Simulation summary

| crystal | symmetry | method | remark | magnetic moment per atom [μB/atom] |
|---|---|---|---|---|
| Co₂Ge | No. 62 | DFT (r2SCAN) | - | 0.57 |
| RbIrGe | No. 129 | DFT (r2SCAN) | - | 0.00 |
| KVN₂ | No. 15 | DFT (r2SCAN) | - | 0.00 |
| CsThAu2Sb2 | P63/mmc | DFT (r2SCAN) | - | 0.00 |
| Sc₅PS₄ | No. 71 | DFT (r2SCAN) | - | 0.00 |
| tetragonal SiS2 | I-42d | DFT (r2SCAN) | - | 0.00 |
| MgAs₂O₆ | No. 15 | hybrid DFT (HSE06) | - | 0.00 |
| GdAgMg₁₄Se₁₆ | No. 42 | DFT (r2SCAN) | the magnetic order is undecided | 0.03 |
| NaMoO₃ | No. 204 | DFT (r2SCAN) | - | 0.00 |
| InSnNb₂S₄ | No. 166 | r2SCAN+rVV10 | - | 0.00 |
| SiTe | No. 160 | DFT (r2SCAN) | - | 0.00 |
| ScTh₃N₅ | No. 156 | HSEsol | - | 0.00 |
| Mg₃N₂ | No. 167 | DFT (r2SCAN) | - | 0.00 |
| BaSrInTaO₆ | No. 146 | DFT (r2SCAN) | - | 0.00 |
| TaWFeCoGeSi | Pmm2 | DFT (r2SCAN) | - | 0.00 |
| MgBe₃Te₄ | No. 31 | DFT (r2SCAN) | - | 0.00 |